First-principles data

hydroxylated hexagonal La2O3(0001), with 10.0 OH per nm², C atom (in CH3Al; bonded to 3 H and Al) of the adsorbed product of the step O-H* + O-AlMe2* → (O)2AlMe* + CH4 (earlier: AlMe3 monomer binds at O-H and loses Me as CH4), coverage 0.83 per nm² by r²SCAN ΔSCF on r²SCAN+rVV10 geometries (remark: its lab check passed, but had no case like this; one of several forms of this termination; the surface is metastable, as it has a lower form; the product may have lower forms; a little less sure, as it converged slowly) => C 1s binding energy (referenced to the vacuum level of the adsorbate-free surface, calibrated to one measured line) 287.27 eV
metal-insulator-metal stack (amorphous HfO₂, Ti₃AlC(001) electrodes), added C atom (bonded to 3 Ti at 2.07 to 2.22 Å, 2 Al at 2.11 to 2.17 Å and 1 Hf at 2.30 Å; 0.4 Å outside the electrode's outer plane) at C on O's site (0.4 Å outside the electrode's outer plane) in a stack by r²SCAN ΔSCF (remark: atoms' shifts narrowly missed their lab check; one small model of the interface; includes a wider rearrangement of the stack; atoms move off their sites; the stack's own moments are left out) => C 1s CEBE (zero at EF, scale calibrated to one measured line) 282.62 eV, C 1s CLS vs. the average BE in the defect-free electrode interior 0.53 eV
hydroxylated α-Al₂O₃(0001) (15.3 bridging OH/nm²), C atom (in a molecule with no bond to the surface; bonded to 3 H and C; one of 3 alike) of intact adsorbed (2,4-dimethylpentadienyl)(ethylcyclopentadienyl)ruthenium, adsorption density 0.73 nm⁻² by r²SCAN ΔSCF on r²SCAN+rVV10 geometries (remark: its lab check passed, but had no case like this) => C 1s binding energy (referenced to the vacuum level of the adsorbate-free surface, calibrated to one measured line) 289.59 eV
NH₂- and H-passivated Si(100)-2×1 (one of each per dimer, NH₂ lining one side of the row and H the other), C atom (in C5H2F6O2; bonded to 3 F and C; one of 2 alike) of reacted hexafluoroacetylacetone (enol) (inserted into a surface Si-Si bond), adsorption density 0.85 nm⁻² by PBEsol ΔSCF on r²SCAN+rVV10 geometries (remark: its lab check passed, but had no case like this; other products may be lower; less sure, as electrons probably drifted into a level that the hole pulls down) => C 1s binding energy (referenced to the vacuum level of the adsorbate-free surface, calibrated to one measured line) 296.59 eV
bare (0001)-oriented β-Si₃N₄ surface, C atom (in CH3; bonded to 3 H, and to Si of the surface) of reacted SiMe3(NHSiMe3) (split into C5H16NSi2 (on N and Si) and CH3 (on Si)), adsorption density 0.67 nm⁻² by r²SCAN ΔSCF on r²SCAN+rVV10 geometries (remark: its lab check passed, but had no case like this; the surface is metastable, as it has a lower form; other products may be lower) => C 1s binding energy (referenced to the vacuum level of the adsorbate-free surface, calibrated to one measured line) 289.01 eV
hydroxylated (0001) slab of wurtzite ZnO (bridging OH: 5.6 nm⁻²), C atom (in C4H10Al; bonded to 2 H, C and Al; C-C 1.54 Å, C-Al 2.07 Å) of reacted AlEt3 (split into C4H10Al (on O) and C2H5 (on Zn)), adsorption density 0.92 nm⁻² by PBEsol ΔSCF on r²SCAN+rVV10 geometries (remark: its lab check passed, but had no case like this; the slab has an unscreened polarization field; the slab's own field lowers the top's lines by roughly 0.2 eV against the substrate's; other products may be lower) => C 1s binding energy (referenced to the vacuum level of the adsorbate-free surface, calibrated to one measured line) 287.26 eV
hydroxylated monoclinic ZrO2(-111), with 4.5 bridging OH per nm², C atom (bonded to 3 H and Hf) of intact adsorbed Hf(MeCp)2Me(OMe), coverage 0.75 per nm² by r²SCAN ΔSCF on r²SCAN+rVV10 geometries (remark: its lab check passed, but had no case like this) => C 1s binding energy (referenced to the vacuum level of the adsorbate-free surface, calibrated to one measured line) 287.64 eV
bare β-Ga2O3(010), C atom (in C4H10AlO; bonded to 3 H and C; 2.6 Å above the adsorbate-free surface's top heavy atom) of reacted AlMe2(OiPr) (split into C4H10AlO (on Ga and O) and CH3 (on Ga)), coverage 0.73 per nm² by PBEsol ΔSCF on r²SCAN+rVV10 geometries (remark: its lab check passed, but had no case like this; the surface is metastable, as it has a lower form; other products may be lower) => C 1s binding energy (referenced to the vacuum level of the adsorbate-free surface, calibrated to one measured line) 290.30 eV
(2×2)-O_hcp/Ru(0001) at θ_O = 0.25, C atom (in C13H17HfO; bonded to 3 H and C; 3.1 Å above the adsorbate-free surface's top heavy atom) of reacted Hf(MeCp)2Me(OMe) (split into C13H17HfO (on O) and CH3 (on Ru)), adsorption density 0.57 nm⁻² by r²SCAN ΔSCF on r²SCAN+rVV10 geometries (remark: its lab check passed, but had no case like this; other products may be lower) => binding energy of the C 1s photoemission line (zero at the Fermi level, calibrated using one measured line) 284.99 eV
hydroxylated m-HfO₂(1̄11) slab with 2.3 singly coordinated and 2.3 bridge-bonded OH groups per nm² of surface, C atom (in C5H12CuSi; bonded to H, C, Si and Cu) of the adsorbed product of the step O-H* + Cu(hfac)(vtms) → O-Cu(vtms)* + Hhfac (vtms = vinyltrimethylsilane), adsorption density 0.76 nm⁻² by r²SCAN ΔSCF on r²SCAN+rVV10 geometries (remark: its lab check passed, but had no case like this; the product may have lower forms; less sure, as electrons probably drifted into a level that the hole pulls down) => C 1s binding energy (referenced to the vacuum level of the adsorbate-free surface, calibrated to one measured line) 289.33 eV
uncovered (110) face of molybdenum, C atom (in C8H20N2Si; bonded to 2 H, N and C; C-N 1.49 Å, C-C 1.52 Å) of reacted SiH2(NEt2)2 (split into C8H21N2Si (on Mo) and H (on Mo)), adsorption density 0.65 nm⁻² by PBEsol ΔSCF on r²SCAN+rVV10 geometries (remark: its lab check passed, but had no case like this; other products may be lower) => binding energy of the C 1s photoemission line (zero at the Fermi level, calibrated using one measured line) 285.88 eV
low-cristobalite SiO₂ (101) facet carrying trimethylsilyloxy groups at 2.4/nm² and OH at 2.4/nm², C atom (in a molecule with no bond to the surface; bonded to 2 H, C and Zn; one of 2 alike) of intact adsorbed ZnEt2, adsorption density 0.61 nm⁻² by PBEsol ΔSCF on r²SCAN+rVV10 geometries (remark: its lab check passed, but had no case like this; one of several forms of this termination) => C 1s binding energy (referenced to the vacuum level of the adsorbate-free surface, calibrated to one measured line) 288.33 eV